Computed values

r2SCAN+rVV10 predicts that the reaction O-H* + SiH3(NiPr2) → O-SiH2(NiPr2)* + H2 (SiH3(NiPr2) = (diisopropylamino)silane) on amorphous SiO2 with 4.1 OH/nm² (surface cell area 1.45 nm²) (remark: one patch of a glass that a learned potential made; the slab has a lower form) has a length of the Si-O bond created by the reaction, measured in the product of 1.68 angstrom.
r2SCAN+rVV10 gives the reaction SiMe(NMe2)3 → SiMe(NMe2)2* + NMe2* (SiMe(NMe2)3 = tris(dimethylamino)(methyl)silane) on amorphous Al2O3 with 7.2 OH/nm² (surface cell area 1.11 nm²) (remark: one patch of a glass that a learned potential made; other bonds change too; the slab has a lower form) a length of the Si-O bond created by the reaction, measured in the product of 1.62 angstrom and a length of the N-Al bond created by the reaction, measured in the product of 1.82 angstrom.
r2SCAN+rVV10 predicts that the etch step (*Si)2(*SiH)Si(OH) + H2O(g) + H2O(g) → (*Si)(*SiH)Si(OH)2 + *SiH + H2O(g) (H2O breaking the Si-Si back bond, with a second H2O as the proton's relay) on Si(100)-(2×1), with one H on each dimer atom (1.18 nm² cell) has an equilibrium length of the newly formed Si-O bond in the optimized product structure of 1.65 angstrom and an equilibrium length of the newly formed Si-H bond in the optimized product structure of 1.49 angstrom.
r2SCAN+rVV10 predicts that the etch step (*N)2(*NH)SiF + H2O(g) → (*N)2SiF(OH)···*NH2 (H2O adding across the Si-N back bond (to *NH); biaxially strained by +4%) on β-Si3N4(0001) with surface group densities of 6.0 nm⁻² for NH2 and 6.0 nm⁻² for NH (cell area 1.62 nm²) has a Si–O distance of the newly created bond at the product geometry of 1.73 angstrom and a N–H distance of the newly created bond at the product geometry of 1.02 angstrom.